Calculations on an inhibitor layer of aniline (bound by aniline + OH* → C6H6N* + H2O) on amorphous MoO3 with 4.1 OH per nm² (a model of molybdenum's native oxide) (1.46 nm² cell) with HSE06-D3(BJ)//r2SCAN+rVV10 (remark: r2SCAN+rVV10 missed its lab check on layers' densities and losses; one patch of a glass that a learned potential made; this layer may not form) yield a reaction energy per newly adsorbed molecule as the surface density rises from 0 to 0.7 molecules/nm² of -0.26 eV, a reaction energy per newly adsorbed molecule as the surface density rises from 0.7 to 1.4 molecules/nm² of 0.23 eV, a reaction energy per newly adsorbed molecule as the surface density rises from 1.4 to 2 molecules/nm² of -0.14 eV, a reaction energy per newly adsorbed molecule as the surface density rises from 2 to 2.7 molecules/nm² of -0.12 eV and a reaction energy per newly adsorbed molecule as the surface density rises from 2.7 to 3.4 molecules/nm² of 0.83 eV. With r2SCAN meta-GGA, we obtain for an O atom (bonded to 3 In; 2.82 Å from the defect) at interstitial H (charge +1; as a hydroxyl; nearest metals Zn at 2.3 Å, Zn at 2.4 Å, In at 2.5 Å, Ga at 2.7 Å and Ga at 3.4 Å) in amorphous InGaZnO4 of low density (5.53 g/cm³) (remark: not checked against measurements; a learned potential made the glass; without the cell's charged background, about 0.2 eV higher per unit of positive charge; with the core hole its sign may differ) an O 1s XPS binding energy shift (initial-state approximation) referenced to the mean of all O sites in the defect-free film of -0.64 eV and an O 1s binding energy shift in the initial-state approximation, relative to the same atom without the defect of -0.03 eV. Calculations on the gas-phase dissociative ionization e⁻ + ZnEt(NHtBu) → ZnEt⁺ + NHtBu + 2 e⁻ with r2SCAN-D4//ωB97X-D3(BJ) (remark: not checked against measurements) yield a thermochemical reaction threshold ΔE(0 K) of 10.21 eV. With optB88-vdW//rev-vdW-DF2, we obtain for the reaction Cu(hfac)2(g) + 2 [AlI3]2(g) + 4 H2(g) → CuAl2(s) + 2 Al(hfac)I2(g) + 8 HI(g) (hfac: hexafluoroacetylacetonate) (remark: this method missed its lab check, putting depositions too far uphill) a ΔE_elec of reaction of 4.60 eV, a ΔrG at 200 °C, pi = 1 bar for every gas of 2.18 eV, a ΔrG at 300 °C, pi = 1 bar for every gas of 1.74 eV and a ΔrG at 400 °C, pi = 1 bar for every gas of 1.30 eV.